{"compound": "Ta2CSi", "space_group": "Pmmn", "system": "at 3 gigapascals", "method": "MACE-MPA-0 (machine-learned potential)", "volume per atom [Å³/atom]": 14}